First-principles data

DFT (r2SCAN) run on gallium arsenide GaAs, Ga-site Cu (Cu_Ga) finished: net atomic charge of Cu from Bader analysis, defect charge state -1 = 0.24 e, net atomic charge of Cu from Bader analysis, defect charge state -2 = 0.20 e
r2SCAN+rVV10 run on 2H-WS2 (P63/mmc), Cu on W's site finished: net atomic charge of Cu from Bader analysis, defect charge state 0 = 0.68 e, net atomic charge of Cu from Bader analysis, defect charge state -1 = 0.58 e, net atomic charge of Cu from Bader analysis, defect charge state -2 = 0.58 e
r2SCAN+rVV10 run on bare CuO(111), top Cu atom (originally bonded to 3 O), 1.39 nm² cell (remark: a lower magnetic state may exist; r2SCAN+rVV10 distorts this crystal's cell) finished: Cu Bader charge = 0.99 e, minimum Cu-surface bond length = 1.81 Å
r2SCAN+rVV10 run on monoclinic As2Se3, Cu interstitial (Cu_i) finished: net atomic charge of Cu from Bader analysis, defect charge state +1 = 0.41 e, net atomic charge of Cu from Bader analysis, defect charge state -1 = 0.33 e
r2SCAN+rVV10 run on CuI(110), top Cu atom (originally bonded to 3 I) carrying 1 py (py = pyridine), 1.52 nm² cell (remark: includes a rearrangement of the surface) finished: Cu Bader charge = 0.47 e, total ligand charge by Bader partitioning = 0.05 e, Cu atom outward displacement = 0.79 Å, minimum Cu-surface bond length = 2.61 Å, remaining surface coordination of the Cu atom, ligands excluded = 3
DFT (r2SCAN) run on ordered Hf0.5Zr0.5O2 (P-1), Cu interstitial (Cu_i), an ordered alloy finished: net atomic charge of Cu from Bader analysis, defect charge state +3 = 1.21 e, net atomic charge of Cu from Bader analysis, defect charge state +2 = 1.06 e, net atomic charge of Cu from Bader analysis, defect charge state +1 = 0.65 e, net atomic charge of Cu from Bader analysis, defect charge state -1 = 0.02 e
DFT (r2SCAN) run on beta-Ga2O3, Ga-site Cu (Cu_Ga), on the 4i site with 6 O neighbours at a mean 2.00 Å (remark: this charge state isn't settled) finished: net atomic charge of Cu from Bader analysis, defect charge state +2 = 1.53 e
DFT (r2SCAN) run on tetragonal PbTiO3, Ti-site Cu (Cu_Ti) (remark: this charge state isn't settled) finished: net atomic charge of Cu from Bader analysis, defect charge state +1 = 1.44 e, net atomic charge of Cu from Bader analysis, defect charge state -1 = 1.42 e, net atomic charge of Cu from Bader analysis, defect charge state -2 = 1.22 e, net atomic charge of Cu from Bader analysis, defect charge state -3 = 0.82 e
DFT (r2SCAN) run on rhombohedral BaTiO3 (R3m), Ba-site Cu (Cu_Ba) finished: net atomic charge of Cu from Bader analysis, defect charge state +1 = 1.27 e, net atomic charge of Cu from Bader analysis, defect charge state 0 = 1.12 e, net atomic charge of Cu from Bader analysis, defect charge state -1 = 0.80 e
r2SCAN+rVV10 run on bare Cu2O(111), top Cu atom (originally bonded to 1 O) carrying 1 hfac (the surface has 1 H on its O atoms), 1.24 nm² cell finished: Cu Bader charge = 0.69 e, total ligand charge by Bader partitioning = -0.86 e, Cu atom outward displacement = 0.55 Å, minimum Cu-surface bond length = 1.89 Å, remaining surface coordination of the Cu atom, ligands excluded = 1
DFT (r2SCAN) run on zinc-blende CdS (F-43m), Cd-site Cu (Cu_Cd) finished: net atomic charge of Cu from Bader analysis, defect charge state -1 = 0.55 e
r2SCAN+rVV10 run on CuCl2(001), top Cu atom (originally bonded to 4 Cl) carrying 1 HCOO (the surface has 1 Cl fewer), 1.67 nm² cell (remark: a lower magnetic state may exist) finished: Cu Bader charge = 1.06 e, total ligand charge by Bader partitioning = -0.59 e, Cu atom outward displacement = -0.06 Å, minimum Cu-surface bond length = 2.27 Å, remaining surface coordination of the Cu atom, ligands excluded = 3
DFT (r2SCAN) run on B-Nb2O5, Cu interstitial (Cu_i) finished: net atomic charge of Cu from Bader analysis, defect charge state +5 = 1.57 e, net atomic charge of Cu from Bader analysis, defect charge state +4 = 1.51 e, net atomic charge of Cu from Bader analysis, defect charge state +3 = 1.47 e, net atomic charge of Cu from Bader analysis, defect charge state +2 = 1.24 e, net atomic charge of Cu from Bader analysis, defect charge state +1 = 0.87 e
DFT (r2SCAN) run on hexagonal La2O3 (P-3m1), Cu interstitial (Cu_i) finished: net atomic charge of Cu from Bader analysis, defect charge state +3 = 1.13 e, net atomic charge of Cu from Bader analysis, defect charge state +2 = 0.96 e, net atomic charge of Cu from Bader analysis, defect charge state +1 = 0.62 e, net atomic charge of Cu from Bader analysis, defect charge state -1 = -0.22 e
DFT (r2SCAN) run on magnesium oxide MgO, Mg-site Cu (Cu_Mg) finished: net atomic charge of Cu from Bader analysis, defect charge state +2 = 1.43 e, net atomic charge of Cu from Bader analysis, defect charge state +1 = 1.38 e, net atomic charge of Cu from Bader analysis, defect charge state 0 = 1.14 e, net atomic charge of Cu from Bader analysis, defect charge state -1 = 0.62 e
r2SCAN+rVV10 run on 3R-MoS2, Mo-site Cu (Cu_Mo) finished: net atomic charge of Cu from Bader analysis, defect charge state 0 = 0.67 e, net atomic charge of Cu from Bader analysis, defect charge state -1 = 0.67 e, net atomic charge of Cu from Bader analysis, defect charge state -2 = 0.64 e
DFT (r2SCAN) run on 3C-SiC (F-43m), Cu on Si's site finished: net atomic charge of Cu from Bader analysis, defect charge state 0 = 0.69 e, net atomic charge of Cu from Bader analysis, defect charge state -1 = 0.67 e, net atomic charge of Cu from Bader analysis, defect charge state -2 = 0.61 e
r2SCAN+rVV10 run on gallium antimonide GaSb, Cu interstitial (Cu_i) finished: net atomic charge of Cu from Bader analysis, defect charge state +1 = 0.09 e
DFT (r2SCAN) run on cubic Sc2O3, Cu interstitial (Cu_i) finished: net atomic charge of Cu from Bader analysis, defect charge state +3 = 1.22 e, net atomic charge of Cu from Bader analysis, defect charge state +2 = 1.00 e, net atomic charge of Cu from Bader analysis, defect charge state +1 = 0.63 e
DFT (r2SCAN) run on ordered Ge0.25Si0.75 (P-4m2), Ge-site Cu (Cu_Ge), an ordered alloy (remark: may be far off, from a poor partition) finished: net atomic charge of Cu from Bader analysis, defect charge state 0 = -0.34 e, net atomic charge of Cu from Bader analysis, defect charge state -1 = -0.39 e, net atomic charge of Cu from Bader analysis, defect charge state -2 = -0.40 e
r2SCAN+rVV10 run on AlSb (F-43m), interstitial Cu (remark: this charge state isn't settled) finished: net atomic charge of Cu from Bader analysis, defect charge state +1 = -0.14 e
DFT (r2SCAN) run on tetragonal ZrO2, Cu interstitial (Cu_i) (remark: this charge state isn't settled) finished: net atomic charge of Cu from Bader analysis, defect charge state +3 = 1.30 e
r2SCAN+rVV10 run on α-SnO, Cu interstitial (Cu_i) finished: net atomic charge of Cu from Bader analysis, defect charge state +1 = -0.11 e
r2SCAN+rVV10 run on wurtzite CdSe (P63mc), Cu on Cd's site finished: net atomic charge of Cu from Bader analysis, defect charge state -1 = 0.43 e